## WNa6SiS8 (space group No. 82)
DFT (r2SCAN) results
net magnetic moment μ: 0.0 μ_B/atom

## fcc La
DFT (PBEsol) results
net magnetic moment μ: 0.0 μ_B/atom

## Pt2PdBa (space group No. 166)
DFT (PBEsol) results
net magnetic moment μ: 0.0 μ_B/atom

## LuAu3O6 (space group P3121)
DFT (r2SCAN) results
net magnetic moment μ: 0.0 μ_B/atom

## TaZr2C2N (space group No. 164)
DFT (r2SCAN) results
net magnetic moment μ: 0.0 μ_B/atom

## GaZnPt (space group No. 62)
r2SCAN+rVV10 results
net magnetic moment μ: 0.0 μ_B/atom

## Al2Ge2O7 (space group No. 15)
DFT (r2SCAN) results
net magnetic moment μ: 0.0 μ_B/atom

## CaAs2O6 (space group No. 15)
DFT (r2SCAN) results
net magnetic moment μ: 0.0 μ_B/atom

## In4Lu2O9 (space group No. 185)
DFT (r2SCAN) results
net magnetic moment μ: 0.0 μ_B/atom

## Tl7Hg2 (space group No. 164)
r2SCAN+rVV10 results
net magnetic moment μ: 0.0 μ_B/atom

## Bi3SbS6 (space group No. 8)
r2SCAN+D4 results
net magnetic moment μ: 0.0 μ_B/atom

## PbPt6Mg5 (space group No. 129)
DFT (r2SCAN) results
net magnetic moment μ: 0.0 μ_B/atom

## cubic perovskite RbMgF3 (space group Pm-3m)
DFT (r2SCAN) results
net magnetic moment μ: 0.0 μ_B/atom

## Ac2PtN3 (space group Immm)
r2SCAN+rVV10 results
net magnetic moment μ: 0.0 μ_B/atom

## Ti3WO14P2 (space group No. 1)
DFT (r2SCAN) results
net magnetic moment μ: 0.0 μ_B/atom

## Pd3Ta (space group No. 194)
DFT (r2SCAN) results
net magnetic moment μ: 0.0 μ_B/atom

## Cu2CaO4 (space group No. 122)
DFT (r2SCAN) results
net magnetic moment μ: 0.0 μ_B/atom

## Li3PoF (space group No. 221)
r2SCAN+rVV10 results
net magnetic moment μ: 0.0 μ_B/atom

## BaSrAlTaO6 (space group P4/nmm)
DFT (r2SCAN) results
net magnetic moment μ: 0.0 μ_B/atom

## WHgBa2O6 (space group No. 87)
DFT (r2SCAN) results
net magnetic moment μ: 0.0 μ_B/atom

## Cs7O2Te (space group No. 139)
r2SCAN+rVV10 results
net magnetic moment μ: 0.0 μ_B/atom

## CdRb2O2 (space group No. 189)
DFT (r2SCAN) results
net magnetic moment μ: 0.0 μ_B/atom

## Zr4Mn3Fe2Ni2Ru (space group Amm2)
DFT (r2SCAN) results
net magnetic moment μ: 0.0 μ_B/atom

## Na2SbOF5 (space group Pca21)
r2SCAN+rVV10 results
net magnetic moment μ: 0.0 μ_B/atom